amorphous InGaZnO4 of low density (4.75 g/cm³), O atom (bonded to 2 In, 1 Ga and 1 Zn at 1.91 to 2.60 Å), defect-free, quenched sample 7 by HSE06 on r2SCAN geometries (remark: such values missed their lab check; a learned potential made the glass) -> nuclear quadrupole coupling constant C_Q of ¹⁷O 5.20 MHz